Computed values

rhombohedral As3Ni4S4Se (R3) | r²SCAN | shear modulus: 61.3 GPa | modulus of elasticity: 153 GPa | Poisson's ratio σ: 0.24 | density ρ: 5.90 g/cm³ | bulk modulus: 99.7 GPa | AU: 0.02